With transition-state theory on rev-vdW-DF2//r²SCAN+rVV10, we obtain for tetrakis(dimethylamido)hafnium adsorbed on a full inhibitor layer of benzotriazole (bound by benzotriazole + OH* → C6H4N3* + H2O; 2.1 per nm²), less one molecule per cell, on a-SiO2 with an OH site density of 4.1 sites/nm² (1.45 nm² cell) (remark: not checked against measurements; one patch of a glass that a learned potential made; the reference layer relaxed to a lower form; the slab has a lower form; with estimated vibrations) a log10 of the rate constant of molecular desorption in s⁻¹ (150 °C) of 12.8. With transition-state theory on HSE06-D3(BJ)//r²SCAN+rVV10, we obtain for H2 adsorbed on a full inhibitor layer of (dimethylamino)trimethylsilane (bound by SiMe3(NMe2) + H* → SiC3H9* + C2H7N; 2.0 per nm²) on β-Si3N4(0001) surface with OH and NH densities of 6.0 and 6.0 nm⁻², respectively (1.50 nm² cell) (remark: r2SCAN+rVV10 missed its lab check on layers' densities and losses; the slab has a lower form) a log10 of the rate constant of molecular desorption in s⁻¹ (150 °C) of 12.1, a log10 of the rate constant of molecular desorption in s⁻¹ (250 °C) of 12.1, a log10 of the rate constant of molecular desorption in s⁻¹ (350 °C) of 12.0 and a log10 of the rate constant of molecular desorption in s⁻¹ (450 °C) of 11.9.